- reaction SiH2I2* → SiH2I* + I* on Si-terminated MnP-type RhSi(011) (axes b < a < c) precovered with 8.2 I per nm², periodic surface cell of 1.58 square nanometres: RPBE//rev-vdW-DF2 (remark: not checked against measurements; the layer rearranges into a higher form than its reference, and a lower one may exist; an adsorbed state may be short-lived) reaction energy with each species adsorbed separately 2.95 eV
- the reaction SiHCl3* → SiCl3* + H* on Si-terminated tetragonal WSi2(112) precovered with 14.5 Si per nm², 1.24 nm² cell: rev-vdW-DF2 (remark: not checked against measurements; an adsorbed state may be short-lived; the surface itself rearranges; the search may have missed a lower arrangement of the layer) reaction energy with each species adsorbed separately -1.53 eV
- dissociation of adsorbed Mo(CO)6 into adsorbed Mo(CO)5 and CO on the (110) surface of tetragonal MoSi2, Mo/Si-terminated: optB88-vdW//rev-vdW-DF2 (remark: this method puts whole depositions too far uphill; a pose with a barely broken bond is lower) reaction energy with each species adsorbed separately -2.34 eV
- reaction Al(C2H5)F* → Al(C2H5)* + F* on Al-terminated D023-ZrAl3(110): r2SCAN+rVV10//rev-vdW-DF2 (remark: this method puts whole depositions too far uphill) reaction energy with each species adsorbed separately 0.09 eV
- H loss from CH3CH(CH2)CH3* to give CH3C(CH2)CH3* and H* on the Al-terminated (110) facet of Al3Ta already carrying 17.2 Al adatoms per nm², periodic surface cell of 1.4 square nanometres: RPBE//rev-vdW-DF2 (remark: not checked against measurements; the surface itself rearranges) reaction energy with each species adsorbed separately 0.76 eV
- bare α-quartz SiO2(0001), closed by siloxane bridges, etch step (*O)4Si + HF(g) → (*O)3SiF + *OH (HF breaking the Si-O back bond), in-plane supercell area: 1.44 nm2: r2SCAN+rVV10 (remark: not checked against measurements) ΔE (separated reactants → product, best site) -1.11 eV
- reaction SiH3Cl* → SiH3* + Cl* on Ru/Si-terminated CsCl-type RuSi(110) precovered with 7.2 Cl per nm², periodic surface cell of 0.97 square nanometres: optB88-vdW//rev-vdW-DF2 (remark: not checked against measurements; the layer rearranges into a higher form than its reference, and a lower one may exist) reaction energy with each species adsorbed separately 0.26 eV
- Al(N(CH3)2)F(ad) dissociation to AlF(ad) + N(CH3)2(ad) over NiAl(100) with Al termination: rev-vdW-DF2 (remark: this method puts whole depositions too far uphill) reaction energy with each species adsorbed separately -0.14 eV